Within r2SCAN+U, O5PPbV (P-1, no. 2) is found to have a calculated band gap of 1.5 eV.
Co9Si4Sm (I4/mcm, no. 140) was studied in r2SCAN, where its states at the Fermi level per eV per atom of its element (Sm 5d) equals 0.37, its states at the Fermi level per eV per atom of its element (Co 3d) equals 0.35 and its states at the Fermi level per eV per atom of its element (Si 3p) equals 0.21.
Within r2SCAN+rVV10, C11H13NO2 (C2) is found to have a mean Bader basin volume (C) of 9.2 Å³, a mean Bader basin volume (H) of 5.7 Å³, a mean Bader basin volume (O) of 16.0 Å³ and a mean Bader basin volume (N) of 14.6 Å³.
Within r2SCAN, Cr2GaSe4 (Fd-3m, no. 227) is found to have an interband ε2 (0.5 eV) of 20, an interband ε2 (0.75 eV) of 9.9, an interband ε2 (1 eV) of 9.4, an interband ε2 (1.25 eV) of 3.3, an interband ε2 (1.5 eV) of 2.8 and an interband ε2 (2 eV) of 5.0.
AgIrLa2 (P2_1/m, no. 11) was studied in r2SCAN, where its interband ε2 (3 eV) equals 13 and its interband ε2 (5 eV) equals 7.5.
Cd2Cl9NiRb3 (P-3m1, no. 164) was studied in r2SCAN+U+rVV10, where its calculated least direct gap equals 2.91 eV.
N4NbZr4 (I4/m, no. 87) was studied in r2SCAN, where its electrons per atom (filled shells, Zr 4d) equals 2.6, its band centre from the Fermi level (filled shells, Zr 4d) equals -3.55 eV, its electrons per atom (filled shells, Nb 4d) equals 3.8, its band centre from the Fermi level (filled shells, Nb 4d) equals -2.45 eV, its electrons per atom (filled shells, N 2p) equals 4.1 and its band centre from the Fermi level (filled shells, N 2p) equals -5.24 eV.
Sc2TeS (P63/mmc) was studied in r2SCAN, where its formation energy equals -1.8 eV/atom.
F6InScSn (P3m1, no. 156) was studied in r2SCAN+rVV10, where its mean Bader charge (Sc) equals 2.23 e, its mean Bader charge (In) equals 0.95 e, its mean Bader charge (Sn) equals 1.60 e and its mean Bader charge (F) equals -0.80 e.
LaOSbSe2 (P4/nmm, no. 129) was studied in r2SCAN+rVV10, where its states at the Fermi level per eV per atom of its element (La 5d) equals 0.00, its states at the Fermi level per eV per atom of its element (La 4f) equals 0.00, its states at the Fermi level per eV per atom of its element (Sb 5s) equals 0.002, its states at the Fermi level per eV per atom of its element (Sb 5p) equals 0.012, its states at the Fermi level per eV per atom of its element (O 2p) equals 0.00 and its states at the Fermi level per eV per atom of its element (Se 4p) equals 0.003.
Within r2SCAN, LaNiRhSi2 (I-4m2, no. 119) is found to have a site moments (La) of 0.04 μB, a site moments (Ni) of 0.49 μB and a site moments (Rh) of 0.28 μB.
Within r2SCAN shifted to the HSE06 gap, francisite-type ClCu3ErO8Se2 is found to have a refractive index at 589 nm (along a) of 2.02, a refractive index at 589 nm (along b) of 2.01 and a refractive index at 589 nm (along c) of 1.95.
C2H8I2N4S2 (C2/c) was studied in r2SCAN+rVV10, where its electron mass (at 5° from the normal to the bc plane) equals 2.9 m_e, its electron mass (along b) equals 3.9 m_e and its electron mass (at 5° from c) equals 31 m_e.
TlLaGeS4 (P21/m) was studied in r2SCAN+rVV10, where its mean Bader charge (Tl) equals 0.70 e, its mean Bader charge (La) equals 1.95 e, its mean Bader charge (Ge) equals 1.38 e and its mean Bader charge (S) equals -1.01 e.
Within r2SCAN, Ba2Pd4AgSn3 (P-4m2) is found to have a states at Fermi level with spin-orbit coupling of 0.54 per eV per atom.
Within r2SCAN, Dion–Jacobson phase CsNb3O10Sr2 is found to have an electron mass (in the ab plane) of 0.30 m_e.
YTi2Pt2 (I4/mmm) was studied in r2SCAN, where its net magnetic moment equals 0.0 μB/atom.
Cu2GeS3TeZn (Cm, no. 8) was studied in r2SCAN, where its gap slope with pressure equals 46.8 meV/GPa, its calculated gap slope with log volume equals -3.42 eV, its calculated least direct gap slope with log volume equals -3.42 eV and its hydrostatic bulk modulus equals 73.0 GPa.
Within r2SCAN, CoLa5Zn2 (Pbam, no. 55) is found to have a volume of 29 Å³/atom.
Sc5ZrP6 (C2/m) was studied in r2SCAN (remark: metallic, and in good metals electrons carry most of the heat), where its bulk over shear modulus equals 1.44, its longitudinal sound speed equals 7.53 km/s, its transverse sound speed equals 4.52 km/s, its mean sound speed equals 5.00 km/s, its Debye temperature equals 561 K and its minimum lattice thermal conductivity equals 1.3 W/(m K).
TaC2H6TeCl5 (Cmc2_1, no. 36) was studied in HSE06, where its calculated band gap equals 2.7 eV.
Within r2SCAN+U, Na2Li3FeO4 (Pnnm) is found to have a bulk modulus of 75 GPa.
Sc4HfP5 (Immm) was studied in r2SCAN, where its states at Fermi level with spin-orbit coupling equals 0.18 per eV per atom and its cohesive energy with spin-orbit coupling equals 5.56 eV/atom.
Within r2SCAN+rVV10, C12H16MoO7P (P-1, no. 2) is found to have a distance to the next valence band of 0.06 eV.
BaInSb (P3m1, no. 156) was studied in r2SCAN + SOC, where its valence spin splitting equals 120 meV and its conduction spin splitting equals 6 meV.
Within r2SCAN, Sc10Ge6C (P-31m) is found to have a states at the Fermi level per eV per atom of its element (Sc 3d) of 0.74, a states at the Fermi level per eV per atom of its element (Ge 4s) of 0.007, a states at the Fermi level per eV per atom of its element (Ge 4p) of 0.10 and a states at the Fermi level per eV per atom of its element (C 2p) of 0.11.
C21H15ClO2S (P-1, no. 2) was studied in r2SCAN+rVV10, where its electron mass (at 8° from c) equals 3.5 m_e and its electron mass (at 13° from the normal to the ac plane) equals 16 m_e.
F6PuV (C2/m, no. 12) was studied in r2SCAN+U, where its other spins edge below the valence band top equals 4.23 eV and its other spins edge above the conduction band bottom equals 1.35 eV.
STeV (C2/m, no. 12) was studied in r2SCAN+rVV10, where its volume equals 22 Å³/atom.
AlGaSr (P4/nmm, no. 129) was studied in r2SCAN, where its nearest neighbours (Ga–Al) equals 2.71 Å and its nearest neighbours (Sr–Ga) equals 3.24 Å.
Within r2SCAN, La3Co2(CN)2N (I4/mmm) is found to have a reflectance (450 nm) of 37 %, a reflectance (550 nm) of 37 %, a reflectance (633 nm) of 37 % and a reflectance (650 nm) of 37 %.
Within HSE06, Cl6K2V (Immm, no. 71) is found to have a sizes of the largest moments within atomic spheres (V) of 0.94 μB.